DFT results

crystal; symmetry; theory; result
titanium nickel tin antimonide Ti2Ni2SnSb; I-42d; r²SCAN; "Sb NQCC (absolute value) 12.7 MHz; highest Sb NQR frequency 3.82 MHz"
KLaNaNbO5; P4/nmm; r²SCAN; "Na NQCC (absolute value) 1.61 MHz; highest Na NQR frequency 0.807 MHz; lanthanum electric field gradient (Vzz) 0.87 ×10²¹ V/m²; lanthanum electric field gradient (EFG) asymmetry parameter 0.00; La NQCC (absolute value) 4.32 MHz; highest La NQR frequency 0.925 MHz"
HK2NaTe; P4/mmm; r2SCAN+rVV10; "Na NQCC (absolute value) 2.36 MHz; highest Na NQR frequency 1.18 MHz; hydrogen electric field gradient (Vzz) -0.03 ×10²¹ V/m²; hydrogen electric field gradient (EFG) asymmetry parameter 0.00; H NQCC (absolute value) 0.0021 MHz; highest H NQR frequency 0.0015 MHz"
intermetallic Sc8Co2In; Imm2; r²SCAN; "In NQCC (absolute value) 124 MHz; highest In NQR frequency 19.7 MHz"